| Compound | Symmetry | System | Theory | (0001) out-of-plane strain [%] |
|---|---|---|---|---|
| InGa6N4As3 | R3m | -1% biaxial strain in the (0001) plane | r²SCAN | 0.538 |
| CuSrTeO₆ | P3̄1c, trigonal | under biaxial strain of +1.6% in the (0001) plane | r²SCAN | -1.527 |
| WNb2S4Se2 | P3m1 | +1.5% biaxial strain in the (0001) plane | r2SCAN+D3(BJ) | -0.463 |
| Zn₄CdS₂Se₃ | R3m, rhombohedral | under biaxial strain of -1.2% in the (0001) plane | HSE | 0.772 |